Cu2Ga (P-3m1) was studied in HSE06, where its bulk modulus B equals 118 GPa.

RbBrCl2 (R-3m) was studied in LDA, where its bulk modulus B equals 20 GPa.

Within PET-OMat-S (machine-learned potential), MgHgZn2S4 (I-42m) is found to have a bulk modulus B of 60 GPa.

HfZr2VN4 (Pmmm) was studied in PBEsol, where its bulk modulus B equals 255 GPa.

Within PET-OMAD-S (machine-learned potential), Ca2NBr (R-3m) is found to have a bulk modulus B of 58 GPa.

Within PET-OMAD-S (machine-learned potential), Sr2ZrAlO6 (Fm-3m) is found to have a bulk modulus B of 156 GPa.

Within HSE06, Hf3Ni2Cu (P4/mmm) is found to have a bulk modulus B of 146 GPa.

Within rVV10, ordered ZrS0.5SeTe0.5 (Pm) is found to have a bulk modulus B of 31 GPa.

Zr3AuZn2 (P4/mmm) was studied in PBEsol, where its bulk modulus B equals 126 GPa.

Ag2CdGeSe3Te (Cm) was studied in PET-OMat-S (machine-learned potential), where its bulk modulus B equals 43 GPa.

In2SnTe3S2 (P1) was studied in r2SCAN, where its bulk modulus B equals 14 GPa.

Within PBEsol, Mg2Hf2Ti (I4/mmm) is found to have a bulk modulus B of 71 GPa.

PbZnS2 (R-3m) was studied in PBEsol, where its bulk modulus B equals 76 GPa.

Y6NiPdAg4 (C2/m) was studied in PBEsol, where its bulk modulus B equals 82 GPa.

Within PET-MAD-S 1.6 (machine-learned potential), Cs2SCl4IBr (I4mm) is found to have a bulk modulus B of 11 GPa.

Within PBEsol, Sr4SbTe2Cl (I4/mmm) is found to have a bulk modulus B of 32 GPa.

ScAl5N6 (P-4m2) was studied in PBEsol, where its bulk modulus B equals 190 GPa.

TaAu5 (P-62m) was studied in PET-MAD-S 1.6 (machine-learned potential), where its bulk modulus B equals 156 GPa.

Within HISS, Sr2NiCuAs2 (P-6m2) is found to have a bulk modulus B of 69 GPa.

Within PBEsol, Na2SnZrSe4 (P2/m) is found to have a bulk modulus B of 39 GPa.

MgHf3As4 (Pm-3m) was studied in HISS, where its bulk modulus B equals 123 GPa.

Y2Pt2Ni (Immm) was studied in PBEsol, where its bulk modulus B equals 133 GPa.

ZrNbZn (I4mm) was studied in PET-MAD-S 1.6 (machine-learned potential), where its bulk modulus B equals 105 GPa.

Lu2AsO2 (I4/mmm) was studied in PBEsol, where its bulk modulus B equals 86 GPa.